Computed values

* PbO, Al(Pb) center in a sheet, 6.25% Al: r2SCAN meta-GGA WF 2.09 eV